Calculated properties

bare h-La$_{2}$O$_{3}$(0001), Cl atom (bonded to Mo) of intact adsorbed MoO2Cl2, θ = 0.83 nm⁻² by PBEsol ΔSCF on r2SCAN+rVV10 geometries (remark: not checked against measurements; a little less sure, as it converged slowly) → Cl 2p3/2 binding energy shift relative to Cl bonded to Mo in gas-phase MoO$_{2}$Cl$_{2}$ -3.58 eV